Simulation summary

HSE06-D3//r2SCAN+rVV10 gives CO/α-cristobalite SiO2(101), single-silanol density 4.9 nm⁻² (associative (non-dissociative) adsorption at 0.61 nm⁻²) (remark: the same calculation in r2SCAN+rVV10 missed its lab check) an adsorption energy (negative if bound) of -0.24 eV.